Simulation summary

Crystal & Symmetry & System & Theory & Result \\
\hline
N$_{2}$TaY & P3m1 & 12% unlike-species pairs, P3m1 ordering & SCAN+rVV10 & density of states within about 0.4 eV of the Fermi energy 0.283 states/eV per atom \\
Ag$_{2}$CuSn$_{9}$ & C2/m & in the Ag$_{2}$CuIn$_{9}$ lattice & WC & density of states within about 0.4 eV of the Fermi energy 0.417 states/eV per atom \\
Hf$_{2}$MgNi$_{9}$ & P4/mmm & +2.4% equibiaxial strain in (001) & r²SCAN & density of states within about 0.4 eV of the Fermi energy 0.612 states/eV per atom; near-E$_{F}$ spin polarization -38.94 %; highest spin moment of any atom 0.538 μ_B; average in-plane stress (σ$_{xx}$ + σ$_{yy}$)/2 (tensile > 0) 5.249 GPa \\
Fe$_{3}$In$_{4}$ & C2/m & - & PBEsol & density of states within about 0.4 eV of the Fermi energy 0.830 states/eV per atom; highest spin moment of any atom 2.135 μ_B \\